Simulation summary

Pt5S3Se5Te2 [P3m1]; HSE06+D3(BJ) (remark: doubtful: it relaxed to a cell whose proportions differ from the given one's by over 8%); C33 46.03 GPa; C44 56.73 GPa; Voigt-Reuss-Hill Poisson ratio ν_VRH 0.221
SnCdP₂ chalcopyrite; DFT (PBEsol); C33 89.38 GPa; C44 41.02 GPa; Voigt-Reuss-Hill Poisson ratio ν_VRH 0.299; aggregate compressional wave velocity V_P 4.657 km/s; polycrystalline transverse sound velocity 2.495 km/s; θ_D from the mean sound velocity 283.3 K [lab value: Debye temperature 264 K (chalcopyrite)]
K₂N₃I [P4/mbm]; DFT (PBEsol); C33 33.39 GPa; C44 8.21 GPa; Voigt-Reuss-Hill Poisson ratio ν_VRH 0.247; aggregate compressional wave velocity V_P 3.368 km/s; polycrystalline transverse sound velocity 1.952 km/s; θ_D from the mean sound velocity 226.4 K
Zn₂AgAu₂Ba [P3̄m1]; DFT (PBEsol); C33 88.00 GPa; C44 24.61 GPa; unscreened plasma energy averaged over polarisation directions 4.774 eV; basal-plane Drude plasma energy ħω_p 5.492 eV; free-carrier plasma energy in the c direction 2.838 eV; ρ_0λ averaged over transport directions 18.13 10⁻¹⁶ Ω m²
B3N2P [I-4m2]; GFN1-xTB (tight binding); C33 535.2 GPa; C44 264.2 GPa; Voigt-Reuss-Hill Poisson ratio ν_VRH 0.173; empirical-model Hv 34.92 GPa; aggregate compressional wave velocity V_P 13.43 km/s; polycrystalline transverse sound velocity 8.442 km/s
Al₂ZrSrBa₂O₉ [P3̄m1]; DFT (PBEsol); C33 263.4 GPa; C44 77.22 GPa; maximum zone-centre phonon frequency ω_max of the modelled cell 728.4 cm⁻¹; mixing energy relative to Sr₃ZrAl₂O₉ and Ba₃ZrAl₂O₉ in the P3̄m1 structure 1.746 meV per atom; Voigt-Reuss-Hill Poisson ratio ν_VRH 0.277; aggregate compressional wave velocity V_P 6.705 km/s
Cd6MgSe3Te4 [R3m]; DFT (PBEsol); C33 71.32 GPa; C44 12.22 GPa; Voigt-Reuss-Hill Poisson ratio ν_VRH 0.355; aggregate compressional wave velocity V_P 3.393 km/s; polycrystalline transverse sound velocity 1.609 km/s; θ_D from the mean sound velocity 171.0 K
PbLi₂GeSe₄ [I4̄2m]; DFT (PBEsol); C33 46.76 GPa; C44 18.35 GPa; Voigt-Reuss-Hill Poisson ratio ν_VRH 0.308; aggregate compressional wave velocity V_P 3.398 km/s; polycrystalline transverse sound velocity 1.789 km/s; θ_D from the mean sound velocity 209.0 K
CoRu₃Nb₂ [R3̄m]; DFT (r2SCAN); C33 445.5 GPa; C44 100.8 GPa; Voigt-Reuss-Hill Poisson ratio ν_VRH 0.330; aggregate compressional wave velocity V_P 6.273 km/s; polycrystalline transverse sound velocity 3.157 km/s; θ_D from the mean sound velocity 430.7 K
Sr2ZnTe2F2 [P-4m2]; DFT (PBEsol); C33 62.31 GPa; C44 29.56 GPa; Voigt-Reuss-Hill Poisson ratio ν_VRH 0.276; aggregate compressional wave velocity V_P 3.955 km/s; polycrystalline transverse sound velocity 2.200 km/s; θ_D from the mean sound velocity 255.4 K
Ga₆NP₄As [R3]; DFT (PBEsol); C33 201.1 GPa; C44 43.71 GPa; maximum zone-centre phonon frequency ω_max of the modelled cell 503.7 cm⁻¹; Voigt-Reuss-Hill Poisson ratio ν_VRH 0.250; empirical-model Hv 8.196 GPa; aggregate compressional wave velocity V_P 5.900 km/s
BeCsP [P6̄m2]; DFT (PBEsol); C33 93.31 GPa; C44 19.08 GPa; Voigt-Reuss-Hill Poisson ratio ν_VRH 0.214; aggregate compressional wave velocity V_P 4.634 km/s; polycrystalline transverse sound velocity 2.795 km/s; θ_D from the mean sound velocity 321.9 K
MoHf₃Se₅Te₃ [P3m1]; rVV10; C33 46.22 GPa; C44 13.72 GPa; Voigt-Reuss-Hill Poisson ratio ν_VRH 0.236
K₃H₂Br [P3̄m1]; DFT (PBEsol); C33 24.41 GPa; C44 11.32 GPa; Voigt-Reuss-Hill Poisson ratio ν_VRH 0.234; aggregate compressional wave velocity V_P 3.538 km/s; polycrystalline transverse sound velocity 2.084 km/s; θ_D from the mean sound velocity 230.4 K
InLa₂MgN [P4/mmm]; DFT (PBEsol); C33 92.22 GPa; C44 59.25 GPa; unscreened plasma energy averaged over polarisation directions 2.635 eV; basal-plane Drude plasma energy ħω_p 2.674 eV; ρ_0λ averaged over transport directions 32.47 10⁻¹⁶ Ω m²; basal-plane resistivity scaling figure of merit (ρ_0λ) 30.62 10⁻¹⁶ Ω m²
ZrSc₂MgO [P4/mmm]; hybrid DFT (HSE06); C33 173.7 GPa; C44 67.31 GPa; Voigt-Reuss-Hill Poisson ratio ν_VRH 0.252; aggregate compressional wave velocity V_P 6.662 km/s; polycrystalline transverse sound velocity 3.834 km/s; θ_D from the mean sound velocity 485.0 K